{"compound": "tetragonal Cu4Nb5Si4", "space_group": "I4/m", "system": "(301) slab", "method": "r²SCAN", "work function [eV]": 4.4}
{"compound": "FeCo5Ga2", "space_group": "I4/mmm", "system": "(001) surface", "method": "r²SCAN", "work function [eV]": 4.5}
{"compound": "Y3Cu2", "space_group": "P4/mbm", "system": "(210) surface", "method": "r²SCAN", "work function [eV]": 3.0}
{"compound": "orthorhombic FeMn3", "space_group": "Pmmm", "system": "(102) slab", "method": "r²SCAN", "work function [eV]": 4.3}
{"compound": "orthorhombic PtY3", "space_group": "Pnma", "system": "(110) slab", "method": "r²SCAN", "work function [eV]": 3.3}
{"compound": "B2 RhMn", "system": "(211) slab", "method": "r²SCAN", "work function [eV]": 4.3}
{"compound": "orthorhombic Mn2TaB4", "space_group": "Immm", "system": "(112) slab", "method": "r²SCAN", "work function [eV]": 4.7}
{"compound": "cubic In2Co21B6", "space_group": "Fm-3m", "system": "(100) slab", "method": "r²SCAN", "work function [eV]": 4.4}
{"compound": "tetragonal TiZrAs", "space_group": "I4/mmm", "system": "(112) slab", "method": "r²SCAN", "work function [eV]": 3.8}
{"compound": "Fe3Ir8", "space_group": "C2/m", "system": "(113) surface", "method": "r²SCAN", "work function [eV]": 5.2}
{"compound": "V2GaN", "space_group": "P63/mmc", "system": "(10-12) surface", "method": "r²SCAN", "work function [eV]": 3.8}
{"compound": "cubic ZnCa3O", "space_group": "Pm-3m", "system": "(210) slab", "method": "r²SCAN", "work function [eV]": 2.9}
{"compound": "Rh2InSi", "space_group": "Pmmn", "system": "(012) surface", "method": "r²SCAN", "work function [eV]": 4.4}
{"compound": "ZrFe6Sn6", "space_group": "P6/mmm", "system": "(10-11) surface", "method": "r²SCAN", "work function [eV]": 4.4}
{"compound": "BiSc6S4", "space_group": "Cmcm", "system": "(130) surface", "method": "r²SCAN", "work function [eV]": 3.1}
{"compound": "Sc3Cu2Ga", "space_group": "P-3m1", "system": "(01-11) surface", "method": "r²SCAN", "work function [eV]": 3.1}
{"compound": "monoclinic Ir3Co5", "space_group": "C2/c", "system": "(221) slab", "method": "r²SCAN", "work function [eV]": 5.0}
{"compound": "orthorhombic GaNi2Lu6", "space_group": "Immm", "system": "(110) slab, spin polarisation off", "method": "r²SCAN", "work function [eV]": 3.7}
{"compound": "tetragonal Al2CoMn", "space_group": "I4/mmm", "system": "(112) slab", "method": "r²SCAN", "work function [eV]": 4.6}
{"compound": "YCo3GeB", "space_group": "P6/mmm", "system": "(0001) surface", "method": "r²SCAN", "work function [eV]": 4.0}
{"compound": "orthorhombic GaFeMn", "space_group": "Pnma", "system": "(100) slab", "method": "r²SCAN", "work function [eV]": 4.1}
{"compound": "hexagonal Sn3ZnSr2", "space_group": "P63/mmc", "system": "(10-14) slab", "method": "r²SCAN", "work function [eV]": 3.8}
{"compound": "monoclinic PdDy2Ge", "space_group": "P21/m", "system": "(100) slab", "method": "r²SCAN", "work function [eV]": 3.1}
{"compound": "tetragonal CoFe8", "space_group": "I4/mmm", "system": "(310) slab", "method": "r²SCAN", "work function [eV]": 4.0}
{"compound": "tetragonal VCr2O6", "space_group": "P42/mnm", "system": "(110) slab", "method": "r²SCAN", "work function [eV]": 6.1}
{"compound": "orthorhombic Ni2GeP", "space_group": "Pbcm", "system": "(110) slab, spin polarisation off", "method": "r²SCAN", "work function [eV]": 4.9}
{"compound": "orthorhombic Co2Sm3Ge3", "space_group": "Cmcm", "system": "(170) slab, spin polarisation off", "method": "GGA-PBEsol", "work function [eV]": 3.0}
{"compound": "cubic PdNbTi2", "space_group": "Fm-3m", "system": "(110) slab", "method": "r²SCAN", "work function [eV]": 4.2}
{"compound": "tetragonal W2B", "space_group": "I4/mcm", "system": "(103) slab", "method": "r²SCAN", "work function [eV]": 4.7}
{"compound": "Ho4AlSe2", "space_group": "Cmcm", "system": "(011) surface", "method": "r²SCAN+rVV10", "work function [eV]": 2.8}
{"compound": "monoclinic NiSc2Si", "space_group": "P21/m", "system": "(100) slab, spin polarisation off", "method": "r²SCAN", "work function [eV]": 3.3}
{"compound": "Hf2ZrN4", "space_group": "Pnma", "system": "(302) surface", "method": "r²SCAN+rVV10", "work function [eV]": 4.2}